First-principles data

* Zn4SeS3 (P-43m), Rh on Zn's site, an ordered alloy: r2SCAN closest rhodium–sulfur distance, charge state +2 2.28 Å, off-centre displacement of the Rh atom at charge +2 0.13 Å, closest rhodium–sulfur distance, charge state 0 2.40 Å, off-centre displacement of the Rh atom at charge 0 0.05 Å, closest rhodium–sulfur distance, charge state -1 2.37 Å, off-centre displacement of the Rh atom at charge -1 0.33 Å